Zr2CSn MAX phase was studied in DFT-r2SCAN, where its near-Fermi-level density of states (DOS, window half-width ≈ 0.2 eV) equals 0.384 states/eV per atom.

HfCu2Al (space group P63/mmc, no. 194) (keeping the TiCu2Al lattice) was studied in r2SCAN+D3(BJ)-ATM, where its near-Fermi-level density of states (DOS, window half-width ≈ 0.2 eV) equals 0.266 states/eV per atom.